First-principles data

Within HISS, trigonal Ti₂PtS₃Se₃ (P3m1) is found to have a computed minimum direct band gap of 1.000 eV.
orthorhombic Ga₃AlPAs₃ (Pmm2) (+1.5% axial strain along [010] at fixed cross-section) was studied in DD-r²SCANH, where its computed minimum direct band gap equals 1.752 eV.